Simulation summary

Ti2ZnN MAX phase by r²SCAN → V/N 13.0 Å³/atom
ScHf2N3 (10-13) (P-3m1) by r²SCAN → γ_surf 1.96 J/m²
MoRuP2 (10-12) (P63/mmc) by r²SCAN → γ_surf 1.66 J/m²
MgNiMnF6 (Pmn21) by r2SCAN+U (remark: the magnetic order is undecided) → max. atomic moment 4.25 Bohr magnetons, μ_0M_s 0.33 T, energy advantage of parallel spin alignment over the best alternative arrangement -15 meV per magnetic atom